* amorphous InGaZnO4 of low density (5.24 g/cm³), Zn atom (neighbours O at 1.87, 1.89, 2.09 and 2.12 Å; nearest metal In at 2.93 Å; 2.89 Å from the defect) at interstitial H (charge +1; as a hydroxyl; nearest metals In at 2.8 Å, Zn at 2.9 Å, In at 3.0 Å, Zn at 3.0 Å and In at 3.1 Å): r2SCAN ΔSCF (remark: not checked against measurements; a learned potential made the glass; includes a lasting rearrangement of the glass; without the cell's charged background, about 0.2 eV higher per unit of positive charge) zinc 2p core-level binding energy minus its mean value in the film without defects 0.14 eV